Computed values

When Nb₂O₅ in Pbam is calculated with DFT-PBEsol, the formation energy from the elements is -2.65 eV per atom. In the lab, Nb2O5 (phase not stated) shows a formation enthalpy of -455.2 kcal/mol, or -2.82 eV/atom (298 K, combustion calorimetry). We ran DFT-PBEsol on Pb₂HfTiO₆ in I4mm and found that its hole effective mass (harmonic mean over directions) is 0.492 m0. We ran PBE+D4 on Cd₂SeTe in P4̄m2 and found that its min. optical phonon freq. at Γ (imag. as negative) is 33.53 cm⁻¹. We ran MACE-MPA-0 (machine-learned potential) on MgZn₄CdS₆ in C2 and found that its shear modulus (VRH average) is 25.82 GPa and its E_VRH is 68.34 GPa. We ran DFT (LDA) on Pb₂CGe in P3m1 (remark: doubtful: it includes the strain energy of another functional's geometry) and found that its formation energy from the elements is 1.09 eV per atom. We ran DFT (r2SCAN) on Zr2CS MAX phase in P63/mmc and found that its DOS near EF (about ±0.2 eV) is 0.198 states/eV per atom. We ran DFT-PBE on Sn₂PbSi in Pmm2 ((001) biaxial strain, ε∥ = +1.5%, ε⊥ = 0) and found that its calculated band-gap energy is 0.00 eV. We ran HSE06@PBE on In₂SeS in R3m (biaxially strained by +0.75% in the (0001) plane) (remark: doubtful: the step to a band edge, which was taken from another method's bands, may not hold here) and found that its calculated band-gap energy is 0.73 eV. When a 2D slab of PbO is calculated with DFT-PBEsol (remark: without LO-TO splitting), the ω_max(Γ) is 480 cm⁻¹. When Hf₃SiO₈ in P2/m (pressure: 4 GPa) is calculated with DFT-PBE, the calculated minimum vertical band gap is 3.042 eV. When Nb2CSi in R-3m (on the lattice of Mo2CSi) is calculated with DFT (r2SCAN), the mean nearest-neighbour (NN) spacing is 2.267 Å and the ⟨d⟩ from the Nb site to its 3 NNs is 2.129 Å. When Mg₃As₂ in Pn3̄m is calculated with DFT (r2SCAN), the calculated band-gap energy is 1.25 eV. In experiments on Mg3As2 (cubic, Ia-3), the band gap is 2.6 eV.